Computed values

DFT (r2SCAN) predicts that CaPt2AlGe [P4/nmm] has a quadrupole coupling size (Al) of 2.87 MHz, a highest NQR line (Al) of 0.862 MHz, a field gradient Vzz (Ge) of -3.88 ×10²¹ V/m², a field gradient's asymmetry (Ge) of 0.00, a quadrupole coupling size (Ge) of 18.4 MHz and a highest NQR line (Ge) of 3.06 MHz.
r2SCAN+rVV10 gives Tl2TcBr5Cl [I4mm] a nearest neighbours (Tc–Cl) of 2.35 Å, a nearest neighbours (Tc–Br) of 2.49 Å and a nearest neighbours (Tl–Br) of 3.57 Å.
r2SCAN+rVV10 gives Rb3Ac2PuS6 [C2/m] a field gradient Vzz (Ac) of 17.3 ×10²¹ V/m² and a field gradient's asymmetry (Ac) of 0.01.
DFT (r2SCAN) gives La5Ni2 [C2/c] an energy of formation of -0.2 eV/atom.
DFT (r2SCAN) predicts that CaTaAsO6 [P-31c] has an electrons per atom (filled shells, Ta 5d) of 2.3, a band centre from the valence band top (filled shells, Ta 5d) of -3.31 eV, an electrons per atom (filled shells, As 4s) of 0.6, a band centre from the valence band top (filled shells, As 4s) of -8.59 eV, an electrons per atom (filled shells, As 4p) of 1.1 and a band centre from the valence band top (filled shells, As 4p) of -5.04 eV.
r2SCAN+rVV10 predicts that C7H8BNO2 [P212121] has an elastic constant (C11) of 26.6 GPa, an elastic constant (C12) of 10.5 GPa, an elastic constant (C13) of 15.1 GPa, an elastic constant (C22) of 32.5 GPa, an elastic constant (C23) of 11.4 GPa and an elastic constant (C33) of 23.7 GPa.
DFT (r2SCAN) predicts that CoNi2PdAl4 [R-3m] has a states at the Fermi level of 0.40 per eV per atom.
DFT (r2SCAN) predicts that cubic Laves phase CeAl2 has a permittivity at 633 nm (ε1) of 1.1 and a permittivity at 633 nm (ε2) of 21.
DFT (r2SCAN) gives NiSb2 [Pnnm] a mean interband ε2 from 800 to 2500 nm of 24.
r2SCAN+rVV10 predicts that Tl2TeI8 [C2/m] has a nearest neighbours (I–I) of 2.85 Å, a nearest neighbours (Te–I) of 2.96 Å and a nearest neighbours (Tl–I) of 3.07 Å.
DFT (r2SCAN) predicts that RbK2RhH6 [Fm-3m] has an energy of formation of -0.4 eV/atom.
DFT (r2SCAN) predicts that Mg4In2Bi [I-42d] has an interband ε2 (0.5 eV) of 149, an interband ε2 (0.75 eV) of 104, an interband ε2 (1 eV) of 61, an interband ε2 (1.25 eV) of 45, an interband ε2 (1.5 eV) of 35 and an interband ε2 (2 eV) of 20.
DFT (r2SCAN) predicts that NaNpO(PO4) [C2/c] has a nearest neighbours (P–O) of 1.54 Å, a nearest neighbours (Np–O) of 2.10 Å and a nearest neighbours (Na–O) of 2.25 Å.
hybrid DFT (HSE06) predicts that Tl2CdBr2F2 [I4/mmm] has a computed least direct gap of 4.03 eV, a computed band gap with spin-orbit coupling of 2.85 eV and a computed least direct gap with spin-orbit coupling of 3.86 eV.
DFT (r2SCAN) gives La3Au4Si2 [C2/m] a colour CIELAB (L*) of 75, a colour CIELAB (a*) of 2, a colour CIELAB (b*) of 8 and a colour CIELAB (C*) of 9.
DFT (r2SCAN) predicts that Mn2Ni9Ir [P4/mmm] has a states at the Fermi level of 0.64 per eV per atom.
r2SCAN+rVV10 gives C14H8Cl2F4Hg2O2 [Cc] a volume of 12 Å³/atom.
DFT (r2SCAN) gives InZr3F15 [R-3c] an electrons per atom (filled shells, In 5s) of 0.4, a band centre from the valence band top (filled shells, In 5s) of -4.40 eV, an electrons per atom (filled shells, In 5p) of 0.5, a band centre from the valence band top (filled shells, In 5p) of -2.61 eV, an electrons per atom (filled shells, Zr 4d) of 1.4 and a band centre from the valence band top (filled shells, Zr 4d) of -3.23 eV.
DFT (r2SCAN) predicts that NaPu2F7 [R-3m] has a nearest neighbours (Pu–F) of 2.21 Å and a nearest neighbours (Na–F) of 2.49 Å.
DFT (r2SCAN) gives Zr5Mn4Fe [P4/mmm] an interband ε2 (3 eV) of 13 and an interband ε2 (5 eV) of 8.9.
DFT (r2SCAN) gives BaAgAlSn2 [I-4m2] an electrons per atom (filled shells, Sn 5s) of 1.4, a band centre from the Fermi level (filled shells, Sn 5s) of -7.94 eV, an electrons per atom (filled shells, Sn 5p) of 3.3 and a band centre from the Fermi level (filled shells, Sn 5p) of -2.92 eV.
DFT (r2SCAN) predicts that CaRh2Ga3 [Cmcm] has a width of hyperbolic range of 0.00 eV and a mean interband ε2 from 800 to 2500 nm of 41.
DFT (r2SCAN) gives Ag4Zn5Ga2 [P2/m] an electrons per atom (filled shells, Ga 4p) of 2.8 and a band centre from the Fermi level (filled shells, Ga 4p) of -4.00 eV.
DFT (r2SCAN) predicts that AlNbO4 [C2/m] has an electron density of states mass of 1.8 m_e, an effective density of conduction states at 300 K of 6.3e+19 per cm³, a distance to the next conduction band of 0.01 eV, a hole mass of 9.4 m_e, a hole density of states mass of 5.1 m_e and an effective density of valence states at 300 K of 2.9e+20 per cm³.
DFT (r2SCAN) predicts that Sc2AuGe2 [P4/mbm] has an energy of formation of -0.8 eV/atom.
DFT (r2SCAN) predicts that Zr6CoSn2 [P-62m] has a states at Fermi level with spin-orbit coupling of 0.91 per eV per atom.
r2SCAN+rVV10 predicts that Y7OsBr12 [R-3] has a site moments (Os) of -0.06 μB.
r2SCAN+U predicts that CdMoO2(PO4) [P21/c] has a bulk over shear modulus of 2.44, a longitudinal sound speed of 6.10 km/s, a transverse sound speed of 3.14 km/s, a mean sound speed of 3.52 km/s, a Debye temperature of 447 K and a minimum lattice thermal conductivity of 1.3 W/(m K).
DFT (r2SCAN) gives Hf4MnCu [P4/mmm] a permittivity at 633 nm (ε1) of -1.8 and a permittivity at 633 nm (ε2) of 20.
r2SCAN+rVV10 gives CaZnBr4 [Cmcm] a nearest neighbours (Zn–Br) of 2.35 Å and a nearest neighbours (Ca–Br) of 2.85 Å.
DFT (r2SCAN) gives NiIr2Ge3 [R-3c] a field gradient Vzz (Ni) of -5.21 ×10²¹ V/m², a field gradient's asymmetry (Ni) of 0.00, a quadrupole coupling size (Ni) of 20.4 MHz, a highest NQR line (Ni) of 10.2 MHz, a field gradient Vzz (Ge) of 8.00 ×10²¹ V/m² and a field gradient's asymmetry (Ge) of 0.50.
DFT (r2SCAN) gives Co4Rh3Ir2 [C2/m] a mean Bader charge (Co) of 0.32 e, a mean Bader charge (Rh) of -0.24 e and a mean Bader charge (Ir) of -0.29 e.